DFT results

AlGa$_2$SbAs$_2$ (I$\bar{4}$m2)
functional: DFT (PBEsol)
formation energy: -0.26 eV/atom

InSbSe$_3$ (R3m)
functional: rVV10
formation energy: -0.37 eV/atom

MoSi$_3$C$_4$ (P3m1)
functional: DFT (PBE)
formation energy: -0.04 eV/atom

CrAgS$_2$ (R3m), magnetic ordering: ferromagnetic
functional: AM05
remark: doubtful: it includes the strain energy of another functional's geometry
formation energy: -0.39 eV/atom

Al$_3$Sc$_2$BN$_6$ (Cm)
functional: PET-OMat-S (machine-learned potential)
formation energy: -1.27 eV/atom

Na$_2$KSbBr$_6$ (P4/m)
functional: DFT (PBE)
formation energy: -1.18 eV/atom

Cd$_2$YGe$_2$ (P$\bar{3}$m1)
functional: r2SCAN meta-GGA
remark: doubtful: it includes the strain energy of another functional's geometry
formation energy: -0.37 eV/atom

TiWCu6 (Pmm2)
functional: AM05
formation energy: 0.13 eV/atom

GaB5N4P2 (P3m1)
functional: PBE+D3(BJ)
formation energy: -0.08 eV/atom

Ca$_4$AsI$_5$ (I4/mmm)
functional: PET-OMAD-S+D3(BJ) (machine-learned potential)
formation energy: -1.73 eV/atom

Sc$_2$F$_3$Cl$_3$ (P$\bar{6}$m2)
functional: r2SCAN+rVV10
formation energy: -2.78 eV/atom

SnGe3Se4 (Pm)
functional: LAK
remark: doubtful: it includes the strain energy of another functional's geometry
formation energy: -0.16 eV/atom

Nb2MoReS8 (Pmm2)
functional: TPSS
remark: doubtful: it includes the strain energy of another functional's geometry
formation energy: -0.90 eV/atom

SnGeO$_4$ (Pmn2$_1$)
functional: DFT (PBEsol)
remark: doubtful: it includes the strain energy of another functional's geometry
formation energy: -1.71 eV/atom

Ag$_4$CaAs$_2$ (R$\bar{3}$m)
functional: DFT (PBE)
formation energy: -0.30 eV/atom

Pt$_2$Zr$_2$Te$_3$Se$_5$, free-standing 2D crystal
functional: PW91
formation energy: -0.70 eV/atom

CsCl-type LiPd (Pm-3m)
functional: DFT (PBE)
formation energy: -0.42 eV/atom

Y$_3$CuS$_3$TeSe (P$\bar{6}$)
functional: DFT (PBE)
remark: doubtful: it includes the strain energy of another functional's geometry
formation energy: -1.26 eV/atom

CrHfCN (P3m1)
functional: MACE-MPA-0 (machine-learned potential)
formation energy: -0.43 eV/atom

ZrRuN2 (R-3m)
functional: PET-OMAD-S (machine-learned potential)
formation energy: -0.89 eV/atom

AuLi$_2$Sb (F$\bar{4}$3m)
functional: PBE+D3(BJ)
formation energy: -0.59 eV/atom

Nb$_3$AsP$_2$ (C2)
functional: r2SCAN meta-GGA
formation energy: -0.99 eV/atom

ZrHfSr$_3$O$_7$ (I4mm)
functional: DFT (PBE)
formation energy: -3.24 eV/atom

SnSSe (P2$_1$/m)
functional: DFT-LDA
remark: doubtful: it includes the strain energy of another functional's geometry
formation energy: -0.42 eV/atom

Nb$_2$CN (P3m1)
functional: DFT (PBE)
formation energy: -0.39 eV/atom

GeSiO$_4$ (Pmn2$_1$)
functional: DFT (PBE)
remark: doubtful: it includes the strain energy of another functional's geometry
formation energy: -2.03 eV/atom

Ga$_5$InNSb$_5$ (Pmm2)
functional: PET-OMat-S (machine-learned potential)
formation energy: 0.05 eV/atom

CsCl-type PdCa (Pm$\bar{3}$m)
functional: r2SCAN meta-GGA
formation energy: -0.66 eV/atom

ZnCdMg$_6$O$_8$ (C2/m)
functional: r2SCAN meta-GGA
remark: doubtful: it includes the strain energy of another functional's geometry
formation energy: -2.59 eV/atom

TaSiC2 (P3m1)
functional: AM05
remark: doubtful: it includes the strain energy of another functional's geometry
formation energy: 0.01 eV/atom

VTiGe$_2$ (Pmm2)
functional: DFT (PBEsol)
remark: doubtful: it includes the strain energy of another functional's geometry
formation energy: -0.37 eV/atom

In2Ga3AlAs6 (P3m1)
functional: r2SCAN meta-GGA
formation energy: -0.42 eV/atom